First-principles data

Compound & Symmetry & Case & Functional & Remark & Result \\
\hline
cubic GaP & - & Cl$_{i}$ diffusion, path: the lowest for long-range travel, charge -1 & r2SCAN & a rival form or path lies close; not checked against measurements & diffusion barrier at -1.5% volume change under isotropic (hydrostatic) strain 0.637 eV; diffusion barrier at +1.5% volume change under isotropic (hydrostatic) strain 0.615 eV; lowest migration barrier over all orientations under -2% biaxial strain in the (001) plane 0.592 eV; lowest migration barrier over all orientations under +2% biaxial strain in the (001) plane 0.577 eV; E$_{m}$ under [110] uniaxial stress at -1% strain (most favourable orientation) 0.572 eV; E$_{m}$ under [110] uniaxial stress at +1% strain (most favourable orientation) 0.549 eV \\
single Cl adatom on uncoated TiC(100) & - & - & r2SCAN+rVV10 & not checked against measurements & E$_{ad}$, free-atom reference (negative for exothermic adsorption) -2.716 eV \\
amorphous In-Ga-Zn oxide (In:Ga:Zn = 4:2:3) & - & nearest metal to an H on metal at interstitial H (charge -1) & r2SCAN ΔSCF & not checked against measurements; a learned potential made the glass; without the cell's charged background, about 0.2 eV higher per unit of positive charge; some sites include a lasting rearrangement of the glass; most sites probably have a lower form & mean Zn 2p core-level binding-energy shift over 8 Zn sites (relative to the Zn mean in the defect-free film) -0.01 eV \\
zinc-blende GaAs & F$\bar{4}$3m & As$_{Ga}$-Ga$_{As}$ pair, charge +1, spin 1/2, about Cs symmetry, nucleus: Ga with 1 Ga at 2.39 Å and 3 As at 2.45 to 2.47 Å, 2.39 Å from the atom with the most spin & r2SCAN on HSE06 geometries & probably depends on the cell's size; sensitive to the k-mesh; rough, as it's sensitive to the k-mesh; the isotropic part lacks core polarization; in a test radical the isotropic part was over 25% off the all-electron value & ⁶⁹Ga isotropic hyperfine coupling -38.0 MHz; Ga-69 dipolar hyperfine constant A$_{dip}$ (A∥ = A$_{iso}$ + 2A_dip) -0.78 MHz \\